* (010)-oriented GeSi$_{17}$C$_{18}$ surface (space group #6): band alignment (HSE06, as a correction to r2SCAN+rVV10) margin for making hydrogen at pH 7 by HSE06 0.85 eV, margin for making oxygen at pH 7 by HSE06 1.03 eV, limiting margin for splitting neutral water by HSE06 at the most stable face 0.85 eV
* (010)-oriented GeSi$_{19}$C$_{20}$ surface (space group #6): band alignment (HSE06, as a correction to r2SCAN+rVV10) margin for making hydrogen at pH 7 by HSE06 0.99 eV, margin for making oxygen at pH 7 by HSE06 0.89 eV, limiting margin for splitting neutral water by HSE06 at the most stable face 0.89 eV
* NaLiCdSnS4 (space group P2/c), (20-1) surface: band alignment (HSE06, as a correction to r2SCAN+rVV10) margin for making hydrogen at pH 7 by HSE06 0.38 eV, margin for making oxygen at pH 7 by HSE06 0.66 eV, limiting margin for splitting neutral water by HSE06 at the most stable face 0.38 eV
* (011)-oriented UPb$_{2}$O$_{5}$ surface (space group #71): band alignment (HSE06, as a correction to r2SCAN+rVV10) margin for making hydrogen at pH 7 by HSE06 0.97 eV, margin for making oxygen at pH 7 by HSE06 0.99 eV, limiting margin for splitting neutral water by HSE06 at the most stable face 0.97 eV
* Li2CdSiSe4 (space group Pmn21), (010) surface, against: water: band alignment (HSE06, as a correction to r2SCAN+rVV10) margin for making hydrogen at pH 7 by HSE06 0.78 eV, margin for making oxygen at pH 7 by HSE06 1.02 eV, limiting margin for splitting neutral water by HSE06 at the most stable face 0.78 eV
* (101)-oriented Al$_{2}$AgLiSe$_{4}$ surface (space group #82), against: water: band alignment (HSE06, as a correction to r2SCAN+rVV10) (remark: from the mean of two faces 0.5 eV apart; about 0.4 eV more on a face of like energy) margin for making hydrogen at pH 7 by HSE06 0.67 eV
* KInS2 (space group C2/c), (110) surface, against: water: band alignment (HSE06, as a correction to r2SCAN+rVV10) (remark: a learned potential puts a cut that couldn't be used 0.09 J/m² lower) margin for making hydrogen at pH 7 by HSE06 1.13 eV, margin for making oxygen at pH 7 by HSE06 0.96 eV, limiting margin for splitting neutral water by HSE06 at the most stable face 0.96 eV
* (110)-oriented lead orthostannate surface (space group #55), against: water: band alignment (HSE06, as a correction to r2SCAN+rVV10) margin for making hydrogen at pH 7 by HSE06 2.11 eV, margin for making oxygen at pH 7 by HSE06 -0.20 eV, limiting margin for splitting neutral water by HSE06 at the most stable face -0.20 eV
* (11$\bar{2}$0)-oriented AlInSe$_{3}$ surface (space group #169), against: water: band alignment (HSE06, as a correction to r2SCAN+rVV10) (remark: about 0.4 eV more on a face of like energy) margin for making hydrogen at pH 7 by HSE06 0.22 eV, limiting margin for splitting neutral water by HSE06 at the most stable face 0.22 eV
* (10$\bar{1}$0)-oriented 2H-carborundum surface (space group #186), against: water: band alignment (HSE06, as a correction to r2SCAN+rVV10) margin for making hydrogen at pH 7 by HSE06 0.97 eV, margin for making oxygen at pH 7 by HSE06 0.93 eV, limiting margin for splitting neutral water by HSE06 at the most stable face 0.93 eV
* (111)-oriented ZnBa$_{2}$TeO$_{6}$ surface (space group #225), against: water: band alignment (HSE06, as a correction to r2SCAN+rVV10) (remark: about 1.4 eV less on a face of like energy) margin for making hydrogen at pH 7 by HSE06 0.97 eV
* (001)-oriented N$_{2}$H$_{8}$ThW$_{6}$S$_{20}$Br$_{14}$ surface (space group #2): band alignment (HSE06, as a correction to r2SCAN+rVV10) margin for making hydrogen at pH 7 by HSE06 1.93 eV, margin for making oxygen at pH 7 by HSE06 -0.15 eV, limiting margin for splitting neutral water by HSE06 at the most stable face -0.15 eV
* (131)-oriented In$_{2}$YLi$_{3}$S$_{6}$ surface (space group #12), against: water: band alignment (HSE06, as a correction to r2SCAN+rVV10) (remark: about 1.0 eV more on a face of like energy) margin for making hydrogen at pH 7 by HSE06 0.90 eV
* (110)-oriented CdMg$_{3}$Te$_{4}$ surface (space group #215), against: water: band alignment (HSE06, as a correction to r2SCAN+rVV10) margin for making hydrogen at pH 7 by HSE06 0.54 eV, margin for making oxygen at pH 7 by HSE06 0.98 eV, limiting margin for splitting neutral water by HSE06 at the most stable face 0.54 eV